{"compound": "ordered Au3In0.5Al0.5", "space_group": "P4/mmm", "method": "MACE-MPA-0 (machine-learned potential)", "remark": "without LO-TO splitting", "highest zone-center phonon [cm-1]": 176}
{"compound": "MgLuCu2", "space_group": "Fm-3m", "method": "HISS", "density of states within about 0.2 eV of the Fermi level [states/eV per atom]": 0.571, "mean Fermi velocity [10⁵ m/s]": 6.654}
{"compound": "Cu3BrI2", "space_group": "Imm2", "method": "GFN1-xTB (tight binding)", "volume [Å³/atom]": 28.0}
{"compound": "Ta3WAs4", "space_group": "P-1", "method": "MACE-MPA-0 (machine-learned potential)", "formation energy [eV/atom]": -0.35}
{"compound": "TiPtAu7", "space_group": "Imm2", "method": "EAM (force field)", "remark": "doubtful: it relaxed to a cell whose proportions differ from the given one's by over 8%", "volume [Å³/atom]": 17.0}
{"compound": "InTlF6", "space_group": "P-3", "method": "r²SCAN", "remark": "doubtful: it relaxed to a cell whose proportions differ from the given one's by over 8%", "electron effective mass [m_e]": 0.66}
{"compound": "Ti2Mo5", "space_group": "R-3m", "method": "DFT-LDA", "calculated band gap [eV]": 0.00}
{"compound": "Ti3Te4", "space_group": "R-3m", "system": "at the lattice parameters of Sn3Te4", "method": "rev-vdW-DF2", "magnetic moment [μB/atom]": 0.53}